DFT results

1. monoclinic Tl4GeS4 (Cc): DFT (r2SCAN) magnetization M 0.00 μ_B/atom
2. orthorhombic Be2B2O5 (Cmc2_1), start: r²SCAN: GW (G0W0 from r²SCAN) computed E_gap 11.10 eV
3. Gd3CON (P3m1): DFT (r2SCAN) E_f -1.78 eV atom⁻¹
4. CePt4Al4 (I4/mmm), compare: elements: RPBE electronic band gap from the Hammer–Hansen–Nørskov (RPBE) functional 0.00 eV